## RhCu7 [Fm-3m]
r2SCAN+SOC results
mean density of states in a window of roughly ±0.4 eV centred on E_F: 0.467 states/eV per atom

## CaScPt2Ga2 [P-3m1]
DFT (r2SCAN) results
mean density of states in a window of roughly ±0.4 eV centred on E_F: 0.544 states/eV per atom

## Ti2Pt [I4/mmm]
hybrid DFT (HSE06) results
mean density of states in a window of roughly ±0.4 eV centred on E_F: 0.446 states/eV per atom

## SnGe3C2 [P3m1]
DFT (PBEsol) results
mean density of states in a window of roughly ±0.4 eV centred on E_F: 0.165 states/eV per atom

## tetragonal Cu3AsS4, In_Cu (site 1 of 2), site fraction 1/12
DFT (PBEsol) results
mean density of states in a window of roughly ±0.4 eV centred on E_F: 0.324 states/eV per atom

## Sc5Co2As [Fmmm]
OFR2 results
mean density of states in a window of roughly ±0.4 eV centred on E_F: 1.003 states/eV per atom

## YScCu [P31m]
BEEF-vdW results
mean density of states in a window of roughly ±0.4 eV centred on E_F: 0.897 states/eV per atom

## B4NP2As [Cm], Si_B (next to 3 As and 1 P), site fraction 1/16
DFT (r2SCAN) results
mean density of states in a window of roughly ±0.4 eV centred on E_F: 0.119 states/eV per atom

## Ti2Ga [I4/mmm], Ga_Ti^{×}, calculated in a cell of 27 atoms
hybrid DFT (HSE06) results
mean density of states in a window of roughly ±0.4 eV centred on E_F: 0.409 states/eV per atom

## Hf3ZrC4 [Pm-3m], Zr_Hf^{×}, calculated in a cell of 64 atoms
TM results
remark: doubtful: the k-mesh, or the interpolation on it, may be too coarse
mean density of states in a window of roughly ±0.4 eV centred on E_F: 0.104 states/eV per atom

## Au4InSnSb2 [I4/mmm], Pd_Au (next to 2 In, 2 Sb and 2 Sn), site fraction 1/16
HISS results
remark: doubtful
mean density of states in a window of roughly ±0.4 eV centred on E_F: 0.399 states/eV per atom

## CuAl2-type AgIn2, Ir_Ag, site fraction 1/8
DFT (r2SCAN) results
mean density of states in a window of roughly ±0.4 eV centred on E_F: 0.374 states/eV per atom

## W3P [C2], Te_P, site fraction 1/8
DFT (LDA) results
mean density of states in a window of roughly ±0.4 eV centred on E_F: 0.630 states/eV per atom

## Pt2Ge [P31m]
optB88-vdW results
mean density of states in a window of roughly ±0.4 eV centred on E_F: 0.222 states/eV per atom

## ScFe8Al3 [P3m1], Ga_Al (next to 4 Al and 12 Fe), site fraction 1/9
r2SCAN+rVV10 results
mean density of states in a window of roughly ±0.4 eV centred on E_F: 0.664 states/eV per atom
spin polarization near the Fermi level: -29.94 %
cell spin magnetic moment: 54.29 Bohr magnetons
max. atomic spin moment m_s: 2.548 Bohr magnetons

## Ru2B3 [P6_3/mmc], Pd_Ru, site fraction 1/16
hybrid DFT (HSE06) results
remark: doubtful: the cell isn't fully relaxed
mean density of states in a window of roughly ±0.4 eV centred on E_F: 0.147 states/eV per atom

## Pd2In3 [P-3m1]
OFR2 results
mean density of states in a window of roughly ±0.4 eV centred on E_F: 0.278 states/eV per atom

## Zr8In2C3N3 [P-3m1], neutral Zr vacancy (next to 6 N), 48-atom cell
DFT (PBEsol) results
mean density of states in a window of roughly ±0.4 eV centred on E_F: 0.319 states/eV per atom

## Sc5Pd2As [Fmmm], neutral Sc interstitial, 32-atom cell
DFT (PBEsol) results
mean density of states in a window of roughly ±0.4 eV centred on E_F: 0.992 states/eV per atom

## TiTaAl4 [Cmcm], Sc_Ti, site fraction 1/6
TM results
mean density of states in a window of roughly ±0.4 eV centred on E_F: 0.419 states/eV per atom

## SnGe9 [I-4m2], V_Ge^{×} (site 1 of 5), calculated in a cell of 30 atoms
DFT (r2SCAN) results
mean density of states in a window of roughly ±0.4 eV centred on E_F: 0.196 states/eV per atom

## HfNi2Si3 [C2/m], Hf_i^{×}, calculated in a cell of 48 atoms
hybrid DFT (HSE06) results
mean density of states in a window of roughly ±0.4 eV centred on E_F: 0.300 states/eV per atom

## Ti5ZnSb2 [I4/mcm]
SOGGA results
mean density of states in a window of roughly ±0.4 eV centred on E_F: 1.038 states/eV per atom

## Li6Zn5Sn [Immm]
rVV10 results
mean density of states in a window of roughly ±0.4 eV centred on E_F: 0.266 states/eV per atom